MgCd3At8 in I-42m by rVV10 -> V/N 44 A^3/atom